| formula | symmetry | case | theory | ballistic conductance per area (across the (001) plane) [×10¹⁵ S/m²] | ballistic conductance per area (across the (100) plane) [×10¹⁵ S/m²] | ballistic conductance per area (across the (010) plane) [×10¹⁵ S/m²] | ballistic conductance per area (across the (110) plane) [×10¹⁵ S/m²] | ballistic conductance per area (across the (101) plane) [×10¹⁵ S/m²] | ballistic conductance per area (across the (011) plane) [×10¹⁵ S/m²] |
|---|---|---|---|---|---|---|---|---|---|
| HfAs2 | Pnma | r2SCAN structure, axes b < a < c | HSE06 | 0.0465 | 0.0803 | 0.0628 | 0.0681 | 0.0708 | 0.0616 |